Computed values

Calculations on BaSr7Pb2Te10 [Amm2, orthorhombic] with HSE12s (remark: doubtful: it includes the strain energy of another functional's geometry) yield a mixing energy relative to Sr4PbTe5 and Ba4PbTe5 in the I4/mmm structure of 5.327 meV atom⁻¹.